Q: What does ωB97X-D3(BJ) give for the gas-phase ligand exchange MoCp2Cl2 + AlH3 → MoHCpCl2 + AlH2Cp?
A: The Mo-H distance (new bond in the first product) is 1.66 Å, the Mo-H Mayer bond order (new bond in the first product) is 0.92, the Hirshfeld charge on the Mo in the first product is 0.49 e, the Al-C distance (new bond in the second product) is 2.23 Å, the Al-C Mayer bond order (new bond in the second product) is 1.88 and the Hirshfeld charge on the Al in the second product is 0.40 e.

Q: What does ωB97X-D3(BJ) give for the gas-phase ligand exchange MoHF5 + SiH4 → MoH2F4 + SiH3F (remark: a species has a lower, rearranged form)?
A: The Mo-H distance (new bond in the first product) is 1.64 Å, the Mo-H Mayer bond order (new bond in the first product) is 0.93 and the Hirshfeld charge on the Mo in the first product is 0.96 e.